Relaxed structures from a DFT study of these cases:
- an O vacancy with added F near the interface of HfSiO4 on Si(001)
- an O vacancy near the interface of HfSiO4 on Si(001)

They can include metastable forms and reference structures, such as a clean host or a free molecule. Learned potentials proposed many of the starting structures, and made any amorphous part.

A periodic cell (FH4Hf19O88Si123, charge -1), relaxed in HSE06:
235
Lattice="10.8885 0 0 0 10.8885 0 -1.2979 0.0441 32.6726" pbc="T T T"
O 1.2 3.928 0.118
O 3.605 6.813 0.118
O 9.261 1.42 0.184
Si 4.834 5.764 0.439
Si 0.254 5.222 0.477
Si 5.625 10.239 0.461
Si 10.361 0.334 0.718
Si 8.119 2.494 0.65
Si 2.552 7.919 0.739
Si 7.433 8.653 0.654
Si 2.284 2.88 0.779
Si 6.487 1.233 1.776
Si 9.335 4.178 1.752
Si 6.455 6.866 1.807
Si 3.854 4.151 1.919
Si 3.846 9.522 1.871
Si 9.189 9.568 1.911
Si 1.047 1.406 2.071
Si 1.107 6.725 2.078
Si 7.893 5.487 3.1
Si 5.199 2.682 3.159
Si 10.561 8.169 3.239
Si 2.475 10.879 3.247
Si 7.855 0.026 3.296
Si 10.584 2.844 3.306
Si 5.128 8.144 3.29
Si 2.511 5.427 3.397
Si 6.567 4.085 4.505
Si 3.813 1.384 4.585
Si 9.225 1.425 4.613
Si 9.193 6.815 4.577
Si 1.084 9.522 4.581
Si 6.501 9.529 4.629
Si 1.085 4.101 4.696
Si 3.825 6.826 4.708
Si 10.615 0.032 5.921
Si 5.221 5.426 5.946
Si 5.148 0.023 5.965
Si 2.448 2.708 5.987
Si 7.879 2.77 5.961
Si 10.579 5.489 5.966
Si 2.426 8.196 5.993
Si 7.865 8.167 5.971
Si 1.076 1.355 7.338
Si 6.518 1.394 7.303
Si 3.824 4.094 7.301
Si 9.241 4.116 7.337
Si 1.053 6.838 7.324
Si 6.531 6.799 7.349
Si 3.789 9.562 7.345
Si 9.252 9.553 7.281
Si 7.884 0.017 8.636
Si 2.443 5.467 8.635
Si 2.431 0.017 8.716
Si -0.284 2.739 8.68
Si 5.172 2.748 8.668
Si 7.892 5.459 8.719
Si -0.292 8.207 8.667
Si 5.152 8.178 8.686
Si 3.821 1.403 10.027
Si 9.214 1.373 10.018
Si 1.106 4.112 10.011
Si 3.769 6.819 10.034
Si 9.253 6.853 10.041
Si 6.541 9.55 10.023
Si 6.509 4.094 10.062
Si 1.062 9.53 10.056
Si 5.183 0.038 11.369
Si 7.849 2.701 11.409
Si 2.492 2.785 11.376
Si -0.252 5.486 11.355
Si 5.138 5.475 11.394
Si 2.42 8.167 11.421
Si 7.884 8.193 11.409
Si -0.319 10.901 11.368
Si 1.098 1.39 12.621
Si 9.246 4.118 12.648
Si 6.489 6.835 12.749
Si 3.83 9.562 12.703
Si 6.482 1.358 12.829
Si 3.829 4.128 12.815
Si 1.068 6.8 12.806
Si 9.227 9.564 12.782
Si -0.235 2.768 13.924
Si 2.442 0.051 13.982
Si 7.849 5.404 14.02
Si -0.326 8.171 14.13
Si 5.167 8.25 14.124
Si 5.154 2.755 14.222
Si 2.467 5.478 14.191
Si 7.841 10.867 14.187
Si 9.297 1.456 15.273
Si 1.052 4.051 15.414
Si 9.08 6.829 15.4
Si 1.145 9.559 15.352
Si 3.665 1.396 15.481
Si 3.852 6.883 15.53
Si 6.609 4.083 15.557
Si 6.519 9.5 15.661
Si -0.146 0.178 16.55
Si -0.5 5.332 16.572
Si 5.628 5.891 16.683
Si 8.359 2.975 16.793
Si 2.725 8.546 16.796
Si 4.893 10.801 16.792
Si 1.997 2.436 16.87
Si 7.329 7.556 16.87
O 9.36 4.22 17.206
O 0.897 1.248 17.267
O 3.845 9.651 17.45
H 9.986 10.321 17.584
O 0.283 6.241 17.651
O 5.351 0.819 18.079
O 8.205 2.066 18.097
H 5.248 5.523 18.067
O 2.042 8.255 18.243
O 2.325 2.953 18.354
O 7.654 7.555 18.47
Hf 0.565 7.228 19.305
O 3.145 0.647 19.567
Si 4.769 1.008 19.575
O -0.342 0.486 19.821
O 9.901 8.605 19.817
Hf 3.178 9.44 19.915
Hf 8.809 1.738 19.987
Hf 1.497 2.102 20.028
O 9.816 5.918 19.992
O 4.146 7.746 19.983
O 5.062 2.459 20.195
O -0.133 3.274 20.155
O 4.322 5.065 20.2
O 7.458 0.405 20.279
O 1.944 6.298 20.28
O 1.247 9.236 20.322
O 8.31 3.688 20.401
Hf 8.248 7.321 20.359
O 5.169 10.539 20.441
Si -0.24 9.901 20.57
Si 9.702 4.416 20.701
Si 3.519 6.404 20.669
Si 4.23 3.647 20.976
O 2.696 3.206 21.076
O 7.572 9.005 21.256
Si 6.586 10.366 21.412
O 7.041 6.261 21.651
O 1.446 0.914 21.805
O 3.183 9.737 22.029
O 9.191 1.708 22.101
O -0.614 10.044 22.1
O 3.643 6.629 22.242
O 9.928 4.762 22.269
O 9.275 7.38 22.349
O 4.882 3.917 22.462
O 6.812 0.564 22.628
O 5.714 9.228 22.592
Si 2.665 0.274 22.693
O 3.839 1.327 22.921
Si 7.915 1.647 23.129
Si 9.645 6.045 23.211
Hf 7.332 8.015 23.18
Hf 6.526 5.066 23.314
Hf 4.118 8.192 23.341
Hf -0.174 0.614 23.431
O 7.164 3.059 23.399
O 5.724 6.962 23.893
F 0.406 2.354 24.039
O 8.234 5.888 24.035
O 2.085 7.963 24.026
Hf 4.642 2.652 24.149
O 1.879 10.817 24.064
O 0.026 6.196 24.171
O 8.763 0.955 24.358
O 7.843 9.075 24.692
Si 1.328 6.804 24.884
O 5.675 1.269 25.047
O -0.239 10.114 25.018
O 5.647 4.418 25.172
O 2.418 5.648 25.227
O 3.951 9.187 25.209
O 3.137 3.127 25.336
Hf 1.688 9.451 25.687
Hf 8.826 10.316 25.792
Si 2.556 4.361 26.196
O 0.936 7.685 26.183
Si 5.892 1.084 26.608
Si 4.501 9.264 26.729
O 1.113 4.223 26.945
O 7.417 0.639 26.965
O 9.807 1.154 26.989
O 5.643 8.178 27.108
O 5.018 10.736 27.114
Hf 5.719 4.422 27.186
O 1.226 10.627 27.236
O 5.648 2.496 27.318
O 8.965 9.181 27.43
O 3.604 4.615 27.455
O 3.163 9.075 27.595
O 7.631 4.716 27.745
Si 0.203 0.751 27.825
O 1.111 1.989 28.429
Hf 8.407 1.069 28.694
O 5.194 6.131 28.662
Si 5.795 7.642 28.652
Hf 0.602 4.073 28.772
O 9.568 3.199 28.891
Si 8.47 8.883 28.922
Si 8.647 4.585 28.989
O 7.378 7.675 29.024
O 3.516 0.821 29.115
O -0.92 5.594 29.073
O -0.586 0.271 29.197
O 7.852 10.25 29.516
Si 2.285 1.675 29.608
O 5.25 3.791 29.59
O 4.907 8.536 29.642
Hf 3.687 5.021 29.693
O 1.615 5.697 29.65
Hf 3.345 9.745 29.672
O 7.187 2.061 29.812
O -1.088 8.484 29.836
O 2.397 3.291 29.899
O 1.603 8.762 29.957
O 7.73 4.54 30.336
Si 6.561 3.387 30.444
Hf 0.172 6.993 30.399
O 1.548 0.669 30.654
Hf 0.185 10.083 30.756
O 3.963 5.379 31.599
O 3.843 10.246 31.595
O -0.941 6.081 31.746
O 6.143 3.187 31.987
H 6.571 8.294 31.964
O 0.405 8.402 32.078
O -1.036 10.761 32.09
H 1.682 2.224 32.356
